First-principles data

NiFe2 (space group Fm-3m) / DFT (PBEsol) / lowest ω_opt(Γ) (< 0 if imaginary) 199.3 1/cm
AgCuPdIn (space group F-43m) / PET-MAD-S 1.6 (machine-learned potential) / lowest ω_opt(Γ) (< 0 if imaginary) 116.0 1/cm
Nb3AsP2 (space group C2) / PET-OMAD-S (machine-learned potential) / lowest ω_opt(Γ) (< 0 if imaginary) 117.4 1/cm
In2PSb (space group P-4m2), +3.6% shear strain between [100] and [001] / DFT-LDA / lowest ω_opt(Γ) (< 0 if imaginary) 47.96 1/cm
TaNbP2 (space group Imm2), (010)-plane biaxial strain: -3% / PET-MAD-S 1.6 (machine-learned potential) / lowest ω_opt(Γ) (< 0 if imaginary) 162.1 1/cm
Ga2Ni2Sn (space group P4/mbm) / SevenNet-0 (machine-learned potential) / lowest ω_opt(Γ) (< 0 if imaginary) 58.83 1/cm
hexagonal zinc monosulfide / PET-OMat-S+D3(BJ) (machine-learned potential) / lowest ω_opt(Γ) (< 0 if imaginary) 68.64 1/cm
Hg2STe (space group P3m1) / PET-OMat-S (machine-learned potential) / lowest ω_opt(Γ) (< 0 if imaginary) 18.40 1/cm
Al5InN6 (space group P31m), +3% biaxial strain in the (0001) plane, other dimensions held / DFT (PBE) / lowest ω_opt(Γ) (< 0 if imaginary) 167.2 1/cm
hafnium(IV) silicate (space group Cmmm) / SevenNet-l3i5+D3(BJ) (machine-learned potential) / lowest ω_opt(Γ) (< 0 if imaginary) 151.9 1/cm
Na4AsBr (space group I4/mmm), -3% biaxial strain in the (001) plane, other dimensions held / DFT-LDA / lowest ω_opt(Γ) (< 0 if imaginary) -33.84 1/cm
KLaTi2O6 (space group Amm2) / DFT-LDA (remark: doubtful) / lowest ω_opt(Γ) (< 0 if imaginary) 76.46 1/cm
Cu2GaBS4 (space group I-4) / PET-MAD-S 1.6 (machine-learned potential) / lowest ω_opt(Γ) (< 0 if imaginary) 86.27 1/cm
SiGe (space group P21/m), -2% biaxial strain in the (001) plane / MACE-MPA-0 (machine-learned potential) / lowest ω_opt(Γ) (< 0 if imaginary) 92.49 1/cm
VNb2TaO8 (space group Cmm2) / PET-OMat-S (machine-learned potential) / lowest ω_opt(Γ) (< 0 if imaginary) 88.03 1/cm
GeBi2Te4 (space group I-4m2) / GFN1-xTB (tight binding) / lowest ω_opt(Γ) (< 0 if imaginary) -187.7 1/cm
RbO3Br (space group R3m) / DFT (PBEsol) / lowest ω_opt(Γ) (< 0 if imaginary) 73.75 1/cm
BeZnS2 (space group P-6m2) / DFT-LDA (remark: doubtful) / lowest ω_opt(Γ) (< 0 if imaginary) -352.9 1/cm
WC-type molybdenum monocarbide / BLYP / lowest ω_opt(Γ) (< 0 if imaginary) 471.3 1/cm
CdZnAsI (space group R3m) / PBEsol+D3 / lowest ω_opt(Γ) (< 0 if imaginary) 39.50 1/cm
SbAlNP (space group P3m1) / DFT (PBEsol) / lowest ω_opt(Γ) (< 0 if imaginary) 124.0 1/cm
Ge5S4Se (space group Immm) / MACE-MPA-0 (machine-learned potential) / lowest ω_opt(Γ) (< 0 if imaginary) -93.57 1/cm
molybdenum(IV) selenide, sheet / DFT (PBE) / lowest ω_opt(Γ) (< 0 if imaginary) 162.2 1/cm
chalcopyrite beryllium silicon nitride (space group I-42d) / DFT (PBEsol) / lowest ω_opt(Γ) (< 0 if imaginary) 433.4 1/cm / ⟨ε_∞⟩ 4.614 / long-wavelength index of refraction (isotropic average) 2.148 / optical birefringence (extraordinary minus ordinary) 0.009